At the r2SCAN+U level, magnesium metavanadate (space group No. 60) shows a compression modulus of 65 GPa. At the the study of doping limits (r2SCAN+rVV10, against HSE06's band edges) level, anti-Ruddlesden-Popper Sr₄Sb₂O shows a p-type doping limit relative to the valence band maximum of -0.38 eV and an n-type doping limit below the conduction band minimum of -0.69 eV. At the r2SCAN+rVV10 level, the (0001) surface of Ta2BSe2 (space group R-3m) shows an E_surf of 0.27 J m⁻². According to HSE06 (on a learned potential's structures, which DFT didn't relax again where its forces were small, with any size correction from that potential's own relaxations, and in HSE06's lattice), TiLiSiO₄ (space group No. 62) (ion: Cu, by: interstitial, directions: 1) has a copper interstitial migration energy along the most favorable pathway (HSE06) of 1.81 eV.